When a (100)-oriented tetragonal Ir2TiCaGe surface in I-4m2 (6.0 Å film) is calculated with GGA-PBEsol, the surface energy σ is 1.50 J m-2. We ran r²SCAN on the (100) surface of ZrPd2Cu in I4/mmm (5.9 Å film) and found that its surface energy σ is 2.07 J m-2.